Computed values

PBE0-D3(BJ) predicts that the gas-phase reaction InMe2(vinyl) → InMe2 + vinyl has a d(In-C) to the leaving ligand in the reactant of 2.149 Å, a total WMBO to the leaving ligand of 0.83, a relaxed force constant of the dissociating bond of 197 N/m, a net Bader charge on the leaving group in the reactant of -0.44 e and a vertical electronic dissociation energy (unrelaxed fragments) of 325 kJ mol⁻¹.
PBE0-D3(BJ) predicts that the gas-phase reaction In(iPr)Cl2 → InCl2 + iPr has a d(In-C) to the leaving ligand in the reactant of 2.164 Å, a total WMBO to the leaving ligand of 0.82, a relaxed force constant of the dissociating bond of 173 N/m, a net Bader charge on the leaving group in the reactant of -0.20 e and a vertical electronic dissociation energy (unrelaxed fragments) of 256 kJ mol⁻¹.
PBE0-D3(BJ) predicts that the gas-phase reaction In(tBu)Cl2 → InCl2 + tBu has a d(In-C) to the leaving ligand in the reactant of 2.181 Å, a total WMBO to the leaving ligand of 0.78, a relaxed force constant of the dissociating bond of 161 N/m, a net Bader charge on the leaving group in the reactant of -0.19 e and a vertical electronic dissociation energy (unrelaxed fragments) of 242 kJ mol⁻¹.